Simulation summary

Q: What does r2SCAN+rVV10//rev-vdW-DF2 give for the reaction MoOBr* → MoBr* + O* on Si-terminated Mo3Si(110) precovered with 17.7 Si per nm² (1.35 nm² cell) (remark: the same calculation in rev-vdW-DF2 missed its lab check on clean surfaces' barriers; the surface itself rearranges; an adsorbed state may be short-lived; the saddle has no imaginary mode on a rigid slab; the search may have missed a lower arrangement of the layer)?
A: The reverse barrier referenced to the products adsorbed separately is 1.55 eV.

Task: estimate the PBE0-D3(BJ)/SMD//B3LYP-D4 result for Ti–O bond cleavage in Ti(OH)3-OTi(OH)3 (a cluster model of TiO2) by HF2⁻ in aqueous solution (no extra explicit H2O, [etchant] = 1 M, pathway where the new group coordinates to the metal first) (remark: this method missed its lab check; the change with temperature is unreliable; the metal has fewer neighbors than in many solids, so may react far more easily than its film; the metal may hold too few waters; with so few waters the barrier may be far off; ωB97M-V's barriers on metals are below measured ones; forms with a further bridge, which can be much lower, were left out).
Answer: log10(k_Eyring/s⁻¹) per bond at 80 °C with 1 mol/L etchant 5.0

Task: estimate the G0W0 from r2SCAN + r2SCAN+rVV10 relaxation energies result for Hf on Zn's site in MgZnSe2 [P-4m2] (an ordered alloy) (remark: spin-orbit coupling matters here, and is left out; less sure for a partly filled d or f shell; the host's gap may be too narrow; not converged with the cell's size; not checked against measurements).
Answer: (2+/1+) defect level above the top of the valence band 2.39 eV and (1+/0) defect level above the top of the valence band 2.96 eV

Q: What does binary-encounter-Bethe (BEB) theory on Hartree-Fock orbitals with an ωB97M-V threshold give for gaseous Te(NH2)(OtBu) (name: amido(tert-butoxo)tellurium) (remark: this method missed its lab check)?
A: The maximum total electron ionization cross section σ_max is 19.0 Å².

Task: estimate the r2SCAN+rVV10 result for beryllium- and hafnium-codoped wurtzite GaN, with 8.33% and 8.33% of cation sites occupied, respectively (0 GPa, Ga40Be4Hf4N48 quasirandom supercell, single configuration).
Answer: effective coordination of Ga atoms 4.0, d_mean(Ga), bond length 1.947 angstrom, effective coordination of Be atoms 4.0, d_mean(Be), bond length 1.828 angstrom, effective coordination of Hf atoms 4.0 and d_mean(Hf), bond length 2.030 angstrom

Q: What does RPBE give for a near-interfacial V_O center in the SiO2 (amorphous)/β-Ga2O3(-201) stack (0.4 Å into the amorphous SiO2 from interface 1, total charge 0, reaction: the O vacancy + H2 → 2 H on its cations) (remark: one path at one site in one model; not checked against measurements)?
A: The initial-state energy, EIS, with the lone neutral site and H2 in the gas phase as the energy zero is 0.78 eV, the energy at the top of the minimum-energy path relative to the unreacted neutral site and isolated H2 is 1.23 eV and the energy change from the isolated neutral site and gaseous H2 to the final state is -1.29 eV.

Task: estimate the r2SCAN on PBEsol geometries result for antisite mixing between the sublattices of orthorhombic ZrSi2 [Cmcm, No. 63] (long-range order parameter S = 0.49, with 1 fully ordered and 0 fully disordered) (remark: the lattice partly rebuilt itself on relaxing; a cell changed shape, which a film might not allow; not fully relaxed).
Answer: g(EF), electronic density of states per atom at the Fermi level 0.39 states/(eV atom) and energy per atom relative to the perfect crystal 0.358 eV/atom

Task: estimate the HSE06 on r2SCAN geometries result for an O atom (bonded to 3 Ga; 3.75 Å from the defect) at an O vacancy (charge 0; the missing O was bonded to 3 Ga; nearest metals Ga at 1.5 Å, Ga at 1.7 Å, Ga at 2.5 Å, Ga at 3.3 Å and Ga at 3.5 Å) in amorphous 1:4:1 indium-gallium-zinc oxide (remark: such values missed their lab check; a learned potential made the glass).
Answer: ¹⁷O QCC (C_Q) 6.43 MHz

Task: estimate the r²SCAN result for an In atom (bonded to 6 O; 2.96 Å from the defect) at interstitial H (charge -1; as a hydroxyl; nearest metals Zn at 2.2 Å, Zn at 2.4 Å, Zn at 2.5 Å, In at 3.0 Å and In at 3.1 Å) in amorphous 3:2:1 indium-gallium-zinc oxide (remark: such values missed their lab check, which had only other elements; a learned potential made the glass; the structure isn't a minimum in HSE06; it may ionize in a larger cell; metals trap two of the electrons, and in HSE06 such forms are almost never as stable as charge +1; the sign means little, as η is near 1).
Answer: C_Q(¹¹⁵In) 219 MHz and EFG tensor asymmetry 0.90

Q: What does rev-vdW-DF2 give for H loss from Si2H6* to form SiH3SiH2* and H* on the Si-terminated (111) facet of C54-type TiSi2 already bearing 15.4 F adatoms per nm² (surface cell area 1.36 nm²) (remark: the layer has a lower arrangement that the search missed; the surface itself rearranges; counts from the reactant's rearranged layer; the top may be too high, as its layer is in a higher form than the reactant's; may include a further rebuilding of the surface)?
A: The breaking Si-H bond distance at the TS is 2.00 angstrom, the TS imaginary mode frequency with a frozen slab (absolute value) is 889 cm-1, the q_ads(TS), net Bader charge is -0.14 e and the zero-point vibrational energy correction to the forward reaction barrier is -0.04 eV.

Q: What does r2SCAN+rVV10 give for RuCp2 adsorbed on α-cristobalite SiO2(101) with 4.9 Cl per nm² (molecular adsorption, coverage 0.61 nm⁻²) (remark: not checked against measurements)?
A: The ΔE_ads (negative means binding) is -0.47 eV.

Task: estimate the HISS result for the vacancy-aluminum pair (V_{O}–Al_{Ga}) in beta-Ga2O3 [C2/m, No. 12] (Ga site: 6-fold O coordination, mean distance 2.00 Å, O site: 3-fold Ga coordination, mean distance 1.87 Å, net moment 1 μB (q = +1) and 0 μB (q = 0), metastable geometry for q = +1) (remark: one charge is never the lowest (negative U); the pair isn't bound at some charges; the host also self-traps holes; such values missed their lab check).
Answer: 0 K emission peak width (FWHM) for capture of a VBM hole by the 0 charge state 0.54 eV

Task: estimate the optB88-vdW//rev-vdW-DF2 result for SiH3SiH2 adsorbed on Si-terminated NiSi2(111) precovered with 5.2 CH2CHCH2 per nm² (1.15 nm² cell) (remark: the same calculation in rev-vdW-DF2 missed its lab check on clean surfaces; the surface itself rearranges; the layer rearranges into a higher form than its reference, and a lower one may exist; the layer has a lower arrangement that the search missed; the search may have missed a lower arrangement of the layer).
Answer: formation energy referenced to gas-phase SiH4 and H2 0.10 eV and change in adsorption energy relative to the clean surface (positive = weaker binding) 0.85 eV

Q: What does r2SCAN on HSE06 geometries give for Co on In's site in bixbyite In2O3 [Ia-3] (charge -1, spin 3/2, on the In site with 6 O at a mean 2.19 Å, about C2 symmetry, nucleus: O with 1 Co at 2.09 Å and 3 In at 2.16 to 2.19 Å, 2.09 Å from the atom with the most spin, mean of 2 alike) (remark: in a test radical the isotropic part was over 25% off the all-electron value)?
A: The isotropic part of the ¹⁷O hyperfine tensor is -14.8 MHz and the uniaxial hyperfine constant b of the oxygen-17 nucleus (A∥ = a + 2b) is -2.31 MHz.

Q: What does r²SCAN give for an In atom (bonded to 6 O; 3.41 Å from the defect) at interstitial H (charge +1; as a hydroxyl; nearest metals In at 2.6 Å, In at 2.6 Å, In at 3.0 Å, In at 3.4 Å and In at 3.4 Å) in amorphous ternary oxide containing indium and gallium in a mole ratio of 1 to 1 (remark: such values missed their lab check, which had only other elements; a learned potential made the glass)?
A: The C_Q(¹¹⁵In) is 240 MHz and the EFG tensor asymmetry is 0.40.

Q: What does r2SCAN ΔSCF on r2SCAN+rVV10 geometries give for a C atom (in C4F5; bonded to 2 F and C) of reacted hexafluorobutadiene (split into C4F5 (on Mg and O) and F (on Mg)) on clean MgO(100) (coverage 0.71 × 10¹⁴ cm⁻²) (remark: its lab check passed, but had no case like this; other products may be lower; less sure, as electrons probably drifted into a level that the hole pulls down)?
A: The C 1s core-level binding energy (CLBE, from the surface's pre-adsorption vacuum level, aligned to one measured peak) is 294.43 eV.

Task: estimate the ωB97X-D3(BJ) result for the transition state of the gas-phase protolysis Rh(EtCp)(CO)2 + PH3 → Rh(PH2)(CO)2 + EtCpH (singlet path; EtCpH: 1-ethylcyclopentadiene).
Answer: magnitude of the imaginary vibrational frequency 1183 cm-1, C–P distance for the extra bond between the two reactants 2.85 angstrom, C–P Mayer BO (additional inter-reactant bond) 0.12 and Hirshfeld partial charge summed over the first reactant's atoms -0.04 e

Q: What does r2SCAN+rVV10 give for rutile TiO2 with 2 Y for Ti and 1 Mo for Ti in 16 formula units (lowest arrangement found, stress-free, space group P1, the ideal rutile cell's axes a ≤ b) (remark: not checked against measurements; the rutile cell is partly reconstructed; the rutile cell can't hold a distortion that may lower it; the cell is polar, so this may be a frozen ferroelectric's response; undoped rutile TiO2 comes out much too soft; includes local shifts around the defects)?
A: The P_ion (formal charges) is 10.3 μC/cm².

Q: What does r²SCAN give for an O atom (bonded to 3 In and 1 Zn; 3.97 Å from the defect) at interstitial H (charge -1; as H on metal; nearest metals Zn at 1.8 Å, In at 1.9 Å, Zn at 2.3 Å, Zn at 2.9 Å and In at 3.5 Å) in amorphous ternary oxide containing indium and zinc in a mole ratio of 2 to 1 (remark: not checked against measurements; a learned potential made the glass; usually not the lowest form at this charge; without the cell's charged background, about 0.2 eV higher per unit of positive charge; with the core hole its sign may differ)?
A: The O 1s binding energy shift in the initial-state approximation, relative to the O mean in the pristine film is -0.65 eV and the initial-state ΔBE(O 1s) vs. the same atom without the defect is -0.31 eV.

Q: What does r2SCAN+rVV10 give for the reaction Ge-Ge + HCl → Ge-Cl + H-Ge of one molecule with one Ge-Ge bond in amorphous GeSe (at one 2.52 Å bond picked as typical, with the attacked Ge bonded to 4 Ge, and the leaving Ge to 2 Se and 2 Ge at angles of 85°, 114° and 120° to the bond, with the molecule beside it, before it reacts) (remark: a learned potential made the glass)?
A: The Ge···Ge separation between the attacked centre and the departing atom is 2.56 angstrom, the distance of the molecule's chlorine atom from the attacked germanium atom is 3.79 angstrom, the separation of the migrating hydrogen from the molecule-derived chlorine is 1.34 angstrom and the interatomic distance between the departing Ge and the migrating H is 3.73 angstrom.

Q: What does r2SCAN + one-dimensional multiphonon theory with HSE06 coupling give for the vacancy-aluminum pair (V_{O}–Al_{Hf}) in baddeleyite-type HfO2 (O site surrounded by 3 Hf atoms averaging 2.08 Å away, m_tot(q = 0) = 1 μB, m_tot(q = -1) = 0 μB, q = -1 not in its ground-state configuration) (remark: such values missed their lab check badly, and real capture can be far faster)?
A: The direct NMP electron capture cross section, 300 K, charge state 0 is 1.3e-15 cm².

Task: estimate the ωB97M-V/C-PCM//B3LYP-D4 result for the aqueous cleavage of the Si-O bond of Si(OH)3-OGe(OH)3 (a cluster model of SiGe's oxide) by OH⁻ with N(CH3)4⁺ (3 further explicit waters, etchant at 1 mol/L, its parts already together, associative path) (remark: this method missed its lab check).
Answer: ΔG‡ at 25 °C (maximum rise in G from the reactants or any prior minimum) 44.2 kJ mol⁻¹ and log10(k_Eyring/s⁻¹) per bond at 25 °C with 1 mol/L pre-associated etchant 5.1

Q: What does r²SCAN give for a Ga atom (bonded to 5 O; 3.99 Å from the defect) at an O vacancy with one H 2.5 Å away (charge -1; as H on metal; the missing O was bonded to 2 In, 1 Ga and 1 Zn; the metals nearest to the vacant site are In at 1.6 Å, Ga at 1.7 Å, Zn at 2.3 Å, In at 2.6 Å and In at 3.5 Å) in amorphous In-Ga-Zn oxide (In:Ga:Zn = 2:3:1) (remark: such values missed their lab check; a learned potential made the glass; metals trap two of the electrons, and in HSE06 such forms are almost never as stable as charge +1; the sign means little, as η is near 1)?
A: The C_Q(⁷¹Ga) is -12.3 MHz and the EFG tensor asymmetry is 0.98.

Task: estimate the r²SCAN result for an O atom (bonded to 1 In and 3 Zn; 3.64 Å from the defect) at interstitial H (charge -1; as a hydroxyl; nearest metals Zn at 2.4 Å, Zn at 2.5 Å, Zn at 2.7 Å, Zn at 2.8 Å and In at 2.8 Å) in amorphous In-Zn oxide (In:Zn = 1:5) (remark: such values missed their lab check; a learned potential made the glass; it may ionize in a larger cell; metals trap two of the electrons, and in HSE06 such forms are almost never as stable as charge +1; includes a lasting rearrangement of the glass).
Answer: ¹⁷O QCC (C_Q) 3.41 MHz and EFG tensor asymmetry 0.73

Task: estimate the r2SCAN+rVV10//rev-vdW-DF2 result for the reaction Rh(EtCp)(cod)* → Rh(cyclo[CH2CH2CHCHCH2CHCHCH])(EtCp)* + H* on Rh(111) precovered with 7.6 O per nm² (1.57 nm² cell, cod: 1,5-cyclooctadiene) (remark: the same calculation in rev-vdW-DF2 missed its lab check on clean surfaces' barriers; the layer has a lower arrangement that the search missed; the layer rearranges into a higher form than its reference, and a lower one may exist; the search may have missed a lower arrangement of the layer; the slab's lower magnetic state isn't used; it binds differently on the clean surface).
Answer: change in apparent activation energy relative to the clean surface, both measured from the gas phase 0.51 eV

Q: What does binary-encounter-Bethe (BEB) theory on G0W0 levels//ωB97X-D3(BJ) give for gaseous ICN (name: cyanogen iodide) (remark: not checked against measurements)?
A: The electron-impact ionisation rate coefficient for Maxwellian electrons at kT = 2 eV is 1.7e-16 m³/s, the electron-impact ionisation rate coefficient for Maxwellian electrons at kT = 3 eV is 1.5e-15 m³/s, the electron-impact ionisation rate coefficient for Maxwellian electrons at kT = 5 eV is 1.1e-14 m³/s and the electron-impact ionisation rate coefficient for Maxwellian electrons at kT = 10 eV is 5.6e-14 m³/s.

Task: estimate the rev-vdW-DF2 result for Cl* on Si-terminated CoSi2(111) with CH3* preadsorbed at a coverage of 5.4 nm⁻² (surface cell area 1.12 nm²) (remark: the surface itself rearranges; the layer rearranges into a lower form than its reference).
Answer: q_ads (Bader) -0.74 e, work function change upon adsorption, ΔΦ 0.26 eV and highest harmonic wavenumber of the adsorbate 285 cm-1

Q: What does HSE give for the hafnium-carbon pair (Hf_{Al}–C_{N}) in wurtzite AlN [P6_3mc, No. 186] (ground-state configuration in each charge state) (remark: not checked against measurements)?
A: The lowest principal elastic dipole moment at charge -1 and EF = Ev (positive sign: defect expands the lattice) is 8.1 eV, the P2 (principal elastic dipole components ordered P1 ≤ P2 ≤ P3, positive = expansive), q = -1, EF = E_VBM is 23.2 eV and the largest principal value of the elastic dipole tensor in charge state -1 with the Fermi level at the VBM (positive for lattice expansion) is 24.3 eV.

Task: estimate the rev-vdW-DF2 result for the reaction Ni(tmeda)Cl2* + O* → Ni(CH3N(CH3)CH2CHN(CH3)CH3)Cl2* + OH* on Ni(111) (tmeda: tetramethylethylenediamine) (remark: this method missed its lab check; the barrier may be far too high, as the path may not begin at the reactant's lowest pose; only an estimate, as no saddle converged).
Answer: activation barrier from reactants adsorbed at infinite separation 1.88 eV

Task: estimate the HSE result for Sn_Ga defect near the interface between amorphous Al2O3 and the amorphous InGa3Zn2O8 beneath it (site in the amorphous InGa3Zn2O8 film, 0.7 Å off interface 1, CN = 4 (O)) (remark: one site in one model; shallow levels aren't counted; includes a wider rearrangement of the stack).
Answer: stable charge state at the VBM of amorphous InGa3Zn2O8 1 e and stable charge state at the CBM of amorphous InGa3Zn2O8 -1 e

Task: estimate the PW6B95-D3(BJ)//ωB97X-D3(BJ) result for the initial complex of NiCl2 with SiH2Cl2 on the gas-phase ligand-exchange pathway to NiHCl + SiHCl3 (triplet electronic state) (remark: not checked against measurements).
Answer: ΔH(298 K) relative to separated reactants -39.7 kJ mol⁻¹

Task: estimate the r²SCAN result for a gallium interstitial (Ga_{i}) in tetragonal Ti2N [P4_2/mnm, No. 136].
Answer: Ga site moment, m(Ga) 0 μB, relaxation volume ΔV_rel 13.3 Å³, shortest Ga-Ti interatomic distance 2.30 angstrom and shortest Ga-N interatomic distance 2.68 angstrom